Simulation summary

## CuAgB2S2Se2 (C2), (010) in-plane biaxial strain of +1.6%, no out-of-plane cell relaxation
PBEsol results
lowest optical phonon at the zone centre (negative if imaginary): 38.72 cm⁻¹
mean electronic relative permittivity: 9.186
long-wavelength refractive index (mean over directions): 3.031